DFT results

r2SCAN meta-GGA run on scandium orthotantalate (Cmmm, No. 65) finished: shear elastic modulus = 102 GPa, E-modulus = 263 GPa
r2SCAN+rVV10 run on TlTiS4 (P2_1/c, No. 14) finished: shear elastic modulus = 12 GPa, E-modulus = 30 GPa
r2SCAN meta-GGA run on Ti5N6 (Cmmm, No. 65) finished: shear elastic modulus = 184 GPa, E-modulus = 449 GPa
r2SCAN meta-GGA run on Cs4MgAl3Si4 (P-42m, No. 111) finished: shear elastic modulus = 14 GPa, E-modulus = 32 GPa
r2SCAN+rVV10 run on Na8As2S (C2/m, No. 12) finished: shear elastic modulus = 16 GPa, E-modulus = 40 GPa
r2SCAN meta-GGA run on Li5Hf3N6 (P31m, No. 157) finished: shear elastic modulus = 96 GPa, E-modulus = 235 GPa
r2SCAN meta-GGA run on LuCuZn2O4 (R-3m, No. 166) finished: shear elastic modulus = 42 GPa, E-modulus = 115 GPa
r2SCAN meta-GGA run on Mn4Ni7Ge6 (Im-3m, No. 229) finished: shear elastic modulus = 71 GPa, E-modulus = 181 GPa
r2SCAN+rVV10 run on magnesium carbodiimide (I-42d, No. 122) finished: shear elastic modulus = 140 GPa, E-modulus = 354 GPa
r2SCAN meta-GGA run on Cs11La13N2S23 (Pm, No. 6) finished: shear elastic modulus = 22 GPa, E-modulus = 55 GPa
r2SCAN+D4 run on HSQ (R-3m, No. 166) finished: shear elastic modulus = 29 GPa, E-modulus = 73 GPa
r2SCAN meta-GGA run on Nb24As17S10 (Cm, No. 8) finished: shear elastic modulus = 91 GPa, E-modulus = 225 GPa
r2SCAN meta-GGA run on LiSrGaO3 (Cc, No. 9) finished: shear elastic modulus = 28 GPa, E-modulus = 73 GPa
r2SCAN+U run on ordered W0.5Mo0.5O3 (R3, No. 146) finished: shear elastic modulus = 28 GPa, E-modulus = 67 GPa
r2SCAN meta-GGA run on YBi3O6 (R-3, No. 148) finished: shear elastic modulus = 33 GPa, E-modulus = 82 GPa
r2SCAN+U run on FeCrO(PO4) (Pnnm, No. 58) finished: shear elastic modulus = 46 GPa, E-modulus = 122 GPa
r2SCAN meta-GGA run on LiMn6Ge6 (P6/mmm) finished: shear elastic modulus = 82 GPa, E-modulus = 202 GPa
r2SCAN meta-GGA run on RhRu3Te8 (R-3) finished: shear elastic modulus = 79 GPa, E-modulus = 193 GPa
r2SCAN meta-GGA run on Sr12GdBi10Cu12ScS36 (Pm, No. 6) finished: shear elastic modulus = 29 GPa, E-modulus = 74 GPa
r2SCAN meta-GGA run on Sn3Si2O(PO4)6 (R-3, No. 148) finished: shear elastic modulus = 47 GPa, E-modulus = 113 GPa
r2SCAN meta-GGA run on LiAu5 (P6/mmm, No. 191) finished: shear elastic modulus = 28 GPa, E-modulus = 77 GPa
r2SCAN meta-GGA run on Pd2Cu10AgAu11 (P4mm, No. 99) finished: shear elastic modulus = 36 GPa, E-modulus = 101 GPa
r2SCAN+rVV10 run on Cs10LiBiCu4Nb4Te20 (C2) finished: shear elastic modulus = 7 GPa, E-modulus = 19 GPa
r2SCAN meta-GGA run on In9Ga4BiP12 (R3, No. 146) finished: shear elastic modulus = 38 GPa, E-modulus = 96 GPa